DFT results

PBEsol run on tetragonal PdTi2Zn in P4/mmm, (001)-plane biaxial strain: +1% (remark: without LO-TO splitting) finished: highest optical phonon frequency at Γ = 255 cm-1
LDA run on trigonal MgSSe2Sn2 in P-3m1 finished: mean atomic volume = 23.0 A^3/atom
LDA run on tetragonal Cl2CuF2Sb in P4mm finished: formation energy from the elements = -1.30 eV/atom
PBEsol run on YInGa2N4 in Pmmm finished: mean atomic volume = 11.8 A^3/atom
PBE run on trigonal C2NbSi in P3m1, ordered, space group P3m1, 38% unlike pairs finished: formation energy from the elements = 0.05 eV/atom
SevenNet-0 (machine-learned potential) run on tetragonal O5Rb2Sn2 in P4/mmm finished: mean atomic volume = 17.0 A^3/atom
WC run on monoclinic Al3GaO6 in Cm, [100] axis strained uniaxially by +1% finished: mh* (harmonic average over directions) = 4.195 m0
MACE-MPA-0 (machine-learned potential) run on tetragonal Bi2CdMn in P4/nmm finished: mean atomic volume = 25.1 A^3/atom
PBEsol run on rhombohedral AlIn2O6Sc in R3, [1-100] axis strained uniaxially by +1% finished: mean atomic volume = 11.3 A^3/atom
SCAN run on tetragonal Ge2LaRu2 in I4/mmm, +2% biaxial (110) strain at constant perpendicular cell length finished: mean density of states in a window of roughly ±0.2 eV centred on EF = 0.434 states/eV per atom
PW91 run on SnO2 in P6222 finished: calculated direct band gap = 1.845 eV; vs measured: SnO2 (rutile, P42/mnm): band gap 3.59 eV (direct forbidden)
PBEsol run on rhombohedral AlO3Sc in R3c, (0001)-plane biaxial strain: +0.8% finished: strain perpendicular to the (0001) plane = -0.619 %
LDA run on hexagonal C2SiTa in P63mc finished: mean density of states in a window of roughly ±0.2 eV centred on EF = 0.332 states/eV per atom
PBEsol run on rhombohedral CoRuSi4 in R-3m, pressurized to 4.5 GPa finished: a = 3.712 Å, cell parameter along the c axis = 20.07 Å, D_calc = 5.665 g/cm³, average nearest-neighbor distance = 2.285 Å, shortest Si–neighbor distance in the first coordination shell = 2.234 Å, longest Si bond length in the first coordination shell = 2.706 Å
HSE06 run on NaAsF6 in Fm-3m finished: calculated band-gap energy = 7.85 eV
LDA run on monoclinic AlGaN6Sc4 in C2, using the Sc4AlInN6 cell parameters (remark: doubtful) finished: me* = 0.37 m0